Calculated properties

Q: What does PBEsol give for tetragonal NiIr7 (I4/mmm) (remark: without LO-TO splitting)?
A: The top optical phonon is 211 cm⁻¹.

Q: What does PBEsol give for orthorhombic Mo2WPt6Cu3 (Cmmm) (+1% biaxial strain parallel to (001))?
A: The density of states within about 0.4 eV of the Fermi level is 0.544 states/eV per atom, the energy relative to the unstrained cell is 2.911 meV/atom and the mean in-plane stress, positive in tension is 3.049 GPa.

Q: What does HSE06 give for triclinic Al4SiGeS10 (P1)?
A: The calculated smallest direct gap is 3.315 eV.

Task: estimate the HSE06+D3 result for triclinic C2H7N3S2 (P-1).
Answer: calculated band gap 2.62 eV

Q: What does PBEsol give for tetragonal TiIr2Al5 (I4/mmm)?
A: The lowest optical phonon at the zone centre (negative if imaginary) is 109.6 cm⁻¹.

Task: estimate the LDA result for cubic TiPt4Cu (F-43m).
Answer: energy of formation -0.19 eV per atom

Task: estimate the LDA result for Co3Ga (Fm-3m).
Answer: net moment 0.97 μB per atom

Q: What does mBEEF give for tetragonal CsRbZn2Bi2 (P4mm)?
A: The density of states within about 0.2 eV of the Fermi level is 0.125 states/eV per atom.